Calculations on monoclinic double perovskite La₂MgHfO₆ with r2SCAN meta-GGA yield a conduction-band effective mass of 4.30 m0.